First-principles data

ZrTiZn4Al10 (No. 2) / LDA / density of electronic states g(E) within roughly 0.4 eV on either side of the Fermi level 0.336 states/eV per atom
rhombohedral trinickel carbide, Re_Ni, substituted fraction x = 1/24 / HISS / density of electronic states g(E) within roughly 0.4 eV on either side of the Fermi level 0.288 states/eV per atom